{"compound": "BaThRh2", "space_group": "Pmmn", "method": "DFT-r2SCAN", "formation energy [eV per atom]": -0.64}
{"compound": "Mg4CrZn5Sn6As16", "space_group": "P-4", "system": "(100) surface", "method": "RPBE", "remark": "relaxed again to a volume 8% larger than its try's", "RPBE ΔE_ads(*H) [eV]": -0.71}
{"compound": "Rh2PdGa4", "space_group": "P4/mmm", "system": "(100) surface, another cut", "method": "r²SCAN+rVV10", "surface energy per unit area [J m⁻²]": 1.30}
{"compound": "MgMnTa4O12", "space_group": "Cmmm", "method": "DFT-HSE06", "net magnetization [μB per atom]": 0.00}